Simulation summary

When TiVAt₆ (No. 162) is calculated with r²SCAN+rVV10, the electron DOS mass mde is 1.5 m_0, the conduction band effective density of states Nc at 300 K is 4.7e+19 cm^-3, the energy difference from the first conduction band to the next with the same spin is 0.05 eV, the hole mass is 1.7 m_0, the hole DOS mass mdh is 6.9 m_0 and the valence band effective density of states Nv at 300 K is 4.5e+20 cm^-3.
We ran r²SCAN+U on Zn₂Mn₃O₈ (No. 12) and found that its electron DOS mass mde is 1.4 m_0, its conduction band effective density of states Nc at 300 K is 4e+19 cm^-3, its energy difference from the first conduction band to the next with the same spin is 0.40 eV, its energy of the opposite-spin conduction band minimum above the CBM is 0.48 eV, its hole mass is 2.8 m_0 and its hole DOS mass mdh is 3.2 m_0.